{"formula": "kyanite (Al2SiO5)", "sg": "P-1", "case": "at a pressure of 4.5 GPa", "xc": "DFT (r2SCAN)", "average electron effective mass [m0]": 0.42}
{"formula": "GaAl2P2As", "sg": "P3m1", "xc": "DFT-PBEsol", "computed band gap [eV]": 1.11}
{"formula": "CuPt-ordered InGaAs2", "case": "ε_biax = +3.6% in the (0001) plane", "lab value": "unstrained Ga0.5In0.5As (alloy, F-43m): band gap = 0.75 eV", "xc": "PBE0", "remark": "doubtful: the run may have ended in a false, metastable or unconverged electronic or spin state", "computed direct gap E_g,dir [eV]": 1.014}
{"formula": "zinc blende AlAs", "case": "(110)-plane biaxial strain: -4.5%, cell clamped out of plane", "xc": "GFN1-xTB (tight binding)", "energy relative to the unstrained structure [meV/atom]": 48.74, "mean in-plane stress (negative in compression) [GPa]": -8.832}